Calculated properties

| compound | case | method | mean bond length from Ru to the ligand's phosphoryl O [Å] | mean bond length from Ru to water [Å] | number of hydrogen bonds donated to the outer waters | number of hydrogen bonds accepted from the outer waters |
|---|---|---|---|---|---|---|
| Ru(H$_{2}$PO$_{4}$)$_{2}$(H$_{2}$O)$_{4}$⁺ (aq) | octahedral, doublet, ligand bound by 2 phosphoryl O, protonated at phosphoryl O ×4; ligand, in any protonation state: phosphate | B3LYP-D4/C-PCM with 12 explicit outer waters | 2.021 | 2.077 | 9 | 6 |